When LiHS in Pmc21 (-1% uniaxial strain along [010]) is calculated with PBEsol (remark: without LO-TO splitting), the highest-frequency Γ mode without LO–TO splitting is 2570 cm^-1.
We ran SevenNet-l3i5 (machine-learned potential) on Cs2IrCl3I3 in R3m (remark: without LO-TO splitting) and found that its highest-frequency Γ mode without LO–TO splitting is 291 cm^-1.